Simulation summary

We ran r2SCAN with HSE06 band edges on an interstitial H atom (H_i) in cubic HfRu2Si (Fm-3m) and found that its number of unpaired electrons per defect of charge +1 is 0.00 and its number of unpaired electrons per defect of charge 0 is 1. We ran DFT-r2SCAN on the (010) surface of K4MgW3O12 (P-1) (ending in O over K, from the bulk band edges) and found that its E_vac − E_VBM is 6.19 eV. When V migration by the interstitial mechanism in ZnTe (zinc-blende, charge +2, unpaired electrons: 3) is calculated with DFT-HSE06 (remark: The search reached its limit of time before it had tried every likely hop, so a lower path is likelier than usual; this method missed its lab check), the migration energy Em for 3D transport is 1.46 eV. We ran r2SCAN+rVV10 on the (11-1) face of monoclinic Sn2CuAs3 (Cc) (top layer CuSn, then As and, on the other side, top layer 2 As, then CuSn) and found that its avg. surface energy γs is 0.74 J/m² and its isotropic part of the mean tensile surface stress is 0.8 N/m. When interstitial Be (Be_i) diffusion in bromellite (BeO) (ion charge: 2, path: the easiest that leads in all three directions) is calculated with r2SCAN on a learned potential's paths, the energy barrier for 3D migration is 0.35 eV. We ran r2SCAN with HSE06 band edges on antisite La on the In sublattice (La_In) in tetragonal In2La2BaO7 (P42/mnm) and found that its number of unpaired electrons per defect of charge +1 is 1 and its number of unpaired electrons per defect of charge 0 is 0.00. We ran DFT-r2SCAN on NiIrF6 (P-31c) and found that its site-resolved magnetic moment (Ni) is 1.73 μB, its site-resolved magnetic moment (Ir) is 0.53 μB and its site-resolved magnetic moment (F) is 0.07 μB. When a Sn-on-In substitution (Sn_In) in spinel In2ZnO4 (at the chemical potential limit most favorable to the defect) is calculated with r2SCAN with HSE06 band edges (remark: Its formation energy is below zero at every Fermi level, so either the crystal takes up this defect in bulk, or a competing phase that would limit it isn't listed), the formation energy E_f of the defect with charge +1 for a Fermi level at the top of the valence band is -3.12 eV and the formation energy E_f of the defect with charge 0 for a Fermi level at the top of the valence band is -0.20 eV. When tetragonal GaMg8 (I4/mmm) is calculated with DFT-r2SCAN, the cell volume per atom is 21.6 Å³/atom. When interstitial Al (Al_i) diffusion in CdTe (q = +1) is calculated with DFT-r2SCAN (remark: this method missed its lab check), the migration energy Em for 3D transport is 0.58 eV. When the (023) face of orthorhombic InSc2Se4 (Cmcm) (top layer a half-occupied layer of Se, then Se and Se) is calculated with DFT-r2SCAN, the outward displacement of the outermost Se atoms relative to the slab centre is -0.25 Å. We ran DFT-r2SCAN on the (0001) surface of BaAu2 (P6/mmm) (ending in half a plane of Ba over 2 Au) and found that its vacuum work function is 1.78 eV. When the (0001) face of glaserite-type V2HoK3O8 (top layer a half-occupied layer of K, then O, from the bulk band edges) is calculated with DFT-HSE06 (remark: 4f levels left out), the electron affinity is 2.16 eV. We ran r2SCAN with HSE06 band edges on an As monovacancy (V_As) in monoclinic Be2Si2As3P (C2) (4c site (0.25, 0.26, 0.77)) and found that its (0/1+) defect level above the top of the valence band is 0.78 eV, its (0/1+) defect level below the bottom of the conduction band is 0.83 eV, its (1-/0) defect level above the top of the valence band is 1.38 eV and its (1-/0) defect level below the bottom of the conduction band is 0.22 eV. When a random substitutional alloy of Zr0.625Cr0.375O2 (P21/c) is calculated with DFT-r2SCAN, the cell volume per atom is 10.8 Å³/atom. We ran DFT-HSE06 on the (001) face of chiolite (Al3Na5F14) (top layer a half-occupied layer of Na, then F, from the bulk band edges) and found that its E_vac − E_VBM is 7.63 eV. When O vacancy in MgZnO2 (R-3m) is calculated with DFT-HSE06 (remark: further charges may be stable), the (1+/2+) defect level above the top of the valence band is 2.59 eV, the (1+/2+) defect level below the bottom of the conduction band is 1.88 eV, the (0/1+) defect level above the top of the valence band is 2.84 eV and the (0/1+) defect level below the bottom of the conduction band is 1.63 eV. We ran DFT-r2SCAN on a random substitutional alloy of Lu0.25Bi0.75VO4 (I41/amd) and found that its ⟨dNN(Lu–O)⟩ is 2.35 Å and its ⟨dNN(Bi–O)⟩ is 2.44 Å. When a Se monovacancy (V_Se) in monoclinic Sn2CdCaSe4 (P2/m) (Wyck. pos. 2m, x/a = 0.26, y/b = 0, z/c = 0.76) is calculated with DFT-HSE06, the (1+/2+) defect level above the top of the valence band is 0.27 eV, the (1+/2+) defect level below the bottom of the conduction band is 0.00 eV, the (0/1+) defect level above the top of the valence band is 0.27 eV and the (0/1+) defect level below the bottom of the conduction band is 0.00 eV. When a random substitutional alloy of CuGa0.5B0.5Se2 (I-42d) is calculated with DFT-r2SCAN, the cell volume per atom is 19.3 Å³/atom. We ran r2SCAN with HSE06 band edges on a native O interstitial (O_i) in tetragonal In2Ba3O6 (I4/mmm) (remark: further charges may be stable) and found that its spectral width of the emission at T = 300 K (e⁻ capture, initial q = -1) is 0.52 eV. When the (01-1) face of triclinic C26H22Bi2Br6S4 (P-1) (top layer H, then H and Br, from the bulk band edges) is calculated with DFT-HSE06, the electron affinity is 2.81 eV. When O vacancy in Ba2MgSi2O7 (P-421m) (site 4e at 0.36 0.86 0.75) is calculated with r2SCAN with HSE06 band edges (remark: further charges may be stable; From another starting structure this defect rearranged the whole cell, so a lower form exists, its energies are upper limits, and its levels may be wrong), the zero-phonon transition energy for hole capture by the q = 0 defect is 3.14 eV, the reorganisation energy λ for hole capture by a centre of charge 0 is 1.26 eV, the mean phonon energy of the q → q + 1 hole-capture transition with q = 0 is 72 meV, the lower limit of the Huang-Rhys parameter for hole capture at q = 0 is 17.5, the classical barrier height Eb for nonradiative h⁺ capture at q = 0 is 0.70 eV and the Eem (radiative h⁺ capture, initial charge 0) is 1.88 eV. When the (010) surface of (H3O)2ZrF6 (C2/c) (ending in 2 H over 2 F) is calculated with r2SCAN+rVV10, the half the trace of the surface stress tensor (tensile positive) is 0.5 N/m. When a Zr-on-Sc substitution (Zr_Sc) in tetragonal WSc2O6 (P42/mnm) (at the chemical potential limit most favorable to the defect) is calculated with r2SCAN with HSE06 band edges (remark: further charges may be stable), the defect formation energy at mid-gap is -0.72 eV. When a Cl-on-O substitution (Cl_O) in orthorhombic CrO3 (Ama2) (Wyckoff 4b, (x, y, z) = (0.25, 0.28, 0.13)) is calculated with r2SCAN+rVV10 with HSE06 band edges, the number of unpaired electrons per defect of charge +1 is 0.00 and the number of unpaired electrons per defect of charge 0 is 1. We ran DFT-HSE06 on interstitial Cr (Cr_i) diffusion in GaN (q = +3, unpaired electrons: 3) and found that its energy barrier for migration within the (0 0 1) plane is 2.16 eV. When the (001) surface of Ba5Bi3O (I4/mcm) (ending in 1.5 Ba (out of 2 Ba) over BiO, from the bulk band edges) is calculated with DFT-HSE06, the electron affinity is 2.19 eV. When an I-on-Te substitution (I_Te) in monoclinic Ca5BaTe6 (C2/m) (crystallographic position 8j, x/a = 0.24, y/b = 0.33, z/c = 0.74) is calculated with DFT-HSE06 (remark: further charges may be stable), the (0/1+) defect level above the top of the valence band is 2.22 eV and the (0/1+) defect level below the bottom of the conduction band is 0.04 eV. We ran DFT-r2SCAN on the (110) face of CrB-type NiB (top layer Ni, then B) and found that its surface formation energy is 2.05 J/m². We ran r2SCAN with HSE06 band edges on Cl on O's site in cubic La2O3 (Ia-3) (in the growth that favours it most) (remark: further charges may be stable) and found that its formation energy E_f of the defect with charge +1 for a Fermi level at the top of the valence band is -2.60 eV. When the (100) face of rutile CrO2 (P42/mnm) (top layer O, then Cr) is calculated with DFT-r2SCAN, the half the trace of the surface stress tensor (tensile positive) is 2.0 N/m.